Task: estimate the harmonic transition-state theory on rev-vdW-DF2 result for the reaction MoH2Cp2* → MoH2(Cp)* + (Cp)* on Mo(110) precovered with 1.1 (Cp) per nm² (1.75 nm² cell) (remark: this method missed its lab check on clean surfaces' barriers; an adsorbate's ring lies on the surface, and has nearly left its metal; it may split as it lands; may be too fast, as any rise to the separated fragments isn't counted).
Answer: log10 of the forward rate constant in s⁻¹ at 200 °C 10.8, log10 of the forward rate constant in s⁻¹ at 300 °C 11.2 and log10 of the forward rate constant in s⁻¹ at 400 °C 11.5

Task: estimate the harmonic transition-state theory on optB88-vdW//rev-vdW-DF2 result for the reaction Rh(MeCp)(chd)* → Rh(chd)* + (MeCp)* on Rh(211) precovered with 7.3 CO per nm² (1.78 nm² cell, chd: 1,3-cyclohexadiene) (remark: the same calculation in rev-vdW-DF2 missed its lab check on clean surfaces' barriers; may be too fast, as any rise to the separated fragments isn't counted).
Answer: log10 of the forward rate constant in s⁻¹ at 200 °C 3.0, log10 of the forward rate constant in s⁻¹ at 300 °C 4.7, log10 of the forward rate constant in s⁻¹ at 400 °C 5.9 and log10 of the unblocked reaction probability per gas-surface encounter at 300 °C (no blocking by the layer) 0.0

Q: What does harmonic transition-state theory on rev-vdW-DF2 give for CH3OH* dissociation to CH2OH* and H* on the Ir(211) surface at a Cp precoverage of 1.6 nm⁻² (1.82 nm² cell) (remark: this method missed its lab check on clean surfaces' barriers)?
A: The log10 of the forward rate constant in s⁻¹ at 200 °C is 8.9, the log10 of the forward rate constant in s⁻¹ at 300 °C is 9.6, the log10 of the forward rate constant in s⁻¹ at 400 °C is 10.1, the log10 of the reverse rate constant in s⁻¹ at 300 °C, per site at unit coverages is 2.8 and the log10 of the unblocked reaction probability per gas-surface encounter at 300 °C (no blocking by the layer) is -0.5.

Task: estimate the harmonic transition-state theory on rev-vdW-DF2 result for the reaction Si2H6* → 2 SiH3* on Ru(10-15) precovered with 5.9 Si per nm² (1.35 nm² cell) (remark: this method missed its lab check on clean surfaces' barriers; an adsorbate has partly split; an adsorbed state may be short-lived; it may split as it lands).
Answer: log10 of the forward rate constant in s⁻¹ at 200 °C 10.2, log10 of the forward rate constant in s⁻¹ at 300 °C 10.6 and log10 of the forward rate constant in s⁻¹ at 400 °C 10.9